DFT results

Crystal & Symmetry & Method & Density of states within about 0.2 eV of the Fermi energy [states/eV per atom] & Mean Fermi velocity ⟨v$_{F}$⟩ [10⁵ m/s] \\
\hline
WMoSi & P3m1, No. 156 & WC & 0.766 & 3.301 \\